{"compound": "the aqueous cleavage of the Si-O bond of Si(OH)F2-OSiH3 (a cluster model of SiO2) by HF2⁻", "system": "1 further explicit water, etchant at 1 mol/L, associative path", "method": "PBE0-D3(BJ)/SMD//B3LYP-D4", "remark": "this method missed its lab check; with so few waters the separated reactants lie too high, so the etchant seems too reactive", "Gibbs energy change ΔG for forming the prereaction complex from the separated reactants at 25 °C [kJ mol⁻¹]": 9.8, "relative Gibbs energy of TS1 (Si-F bond forming and H transfer, 25 °C, separated reactants taken as zero) [kJ mol⁻¹]": 23.5, "ΔG(separated reactants → intermediate adduct) at 25 °C [kJ mol⁻¹]": -3.4, "G_rel of transition state 2 (H transfer and Si–O bond rupture, 25 °C, zero at the isolated reactants) [kJ mol⁻¹]": 34.7, "ΔG(separated reactants → product complex) at 25 °C [kJ mol⁻¹]": -16.3}
{"compound": "MgO", "space_group": "Fm-3m", "system": "interstitial Al, charge +3, no free-carrier scattering, 1e20 defects/cm³", "method": "PBEsol (partly with r2SCAN force constants) + T-matrix and Boltzmann transport", "remark": "the same calculation in r2SCAN missed its lab check on dopants that give free carriers; the defect's scattering is probably a little low", "relative reduction in κph (300 K) [%]": 43, "Δ(1/κ) at 300 K [m K/kW]": 14}
{"compound": "CH3CH(CH3)NC(CH3)(O)NCH(CH3)CH3/Co(0001)", "method": "optB88-vdW//rev-vdW-DF2", "remark": "the same calculation in rev-vdW-DF2 missed its lab check", "reaction energy of formation from gaseous CH4, NH3, H2O and H2 [eV]": 6.34}
{"compound": "the reaction CCCCC* → CCC* + C2* on Rh(211)", "method": "rev-vdW-DF2", "remark": "not checked against measurements", "surface reaction energy ΔE, each adsorbate in its own cell [eV]": -0.70}
{"compound": "gas-phase reaction NbF5(thf) → NbF5 + THF", "system": "thf: tetrahydrofuran", "method": "a collision-limit estimate on PBE0-D3(BJ)", "remark": "not checked against measurements", "maximum possible log10 k∞ at 200 °C, k∞ in s⁻¹": 7.3, "maximum possible log10 k∞ at 300 °C, k∞ in s⁻¹": 9.2, "maximum possible log10 k∞ at 400 °C, k∞ in s⁻¹": 10.5}
{"compound": "O interstitial in amorphous In-Ga-O (In:Ga = 3:1)", "system": "site that forms a peroxide in charge state 0, with one O bonded to In at 2.11 and 2.13 Å and the other to In at 2.12 Å and Ga at 2.14 Å", "method": "HSE06", "remark": "a learned potential made the glass; not checked against measurements, and a related check on crystals missed; a single hole may be bound too weakly; one site in one model; includes a lasting rearrangement of the glass", "transition level ε(0/−) measured down from the CBM [eV]": 0.10, "transition level ε(0/−) measured from the VBM [eV]": 2.15}
{"compound": "MoZn6", "space_group": "Fm-3m", "method": "optB88-vdW//rev-vdW-DF2", "remark": "not checked against measurements", "formation energy from the elements [eV/atom]": 0.0}
{"compound": "gaseous HfCp(NH2)", "system": "name: amido(cyclopentadienyl)hafnium", "method": "ωB97M-V//ωB97X-D3(BJ)", "remark": "spin-contaminated", "ground-state multiplicity": 1}
{"compound": "bixbyite In2O3", "system": "migration of the Mn interstitial, path: the lowest for long-range travel, charge +3", "method": "PBEsol", "remark": "depends on the cell's size; a rival form or path lies close; not checked against measurements", "volume of migration, defined as +∂Em/∂p [Å3]": 5.3}
{"compound": "Mg4Rh7As6", "space_group": "Im-3m", "system": "r2SCAN-optimized geometry", "method": "HSE06 + Boltzmann transport with a constant mean free path", "remark": "the same calculation in r2SCAN missed its lab check", "ordinary low-field Hall coefficient RH at 295 K (negative for electrons) [×10⁻¹⁰ m³/C]": 8.47}
{"compound": "interstitial H in amorphous In-Ga-Zn oxide (In:Ga:Zn = 5:1:3)", "system": "168-atom sample no. 4", "method": "r2SCAN + transition-state theory", "remark": "a learned potential made the glass; the activation energy is too high, to judge by measurements", "activation energy for defect diffusion (charge +1, 100–400 °C) [eV]": 1.28, "log10 of the diffusion pre-exponential factor D0 in cm²/s, charge state +1, 100 to 400 °C": -2.3}
{"compound": "gas-phase dissociative electron attachment e⁻ + InMe2(OMe) → InMe2⁻ + OCH3", "method": "ωB97M-V//ωB97X-D3(BJ)", "remark": "not checked against measurements", "0 K thermochemical limit for the reaction [eV]": 2.12}